Simulation summary

Task: estimate the r2SCAN result for a (100)-oriented GaAl$_2$PAs$_2$ surface [#71] (3.6 Å slab).
Answer: mean nearest-neighbour (NN) spacing 2.351 angstrom, separation of the film's two opposite outermost atomic planes 2.619 angstrom and shortest interatomic distance 2.293 angstrom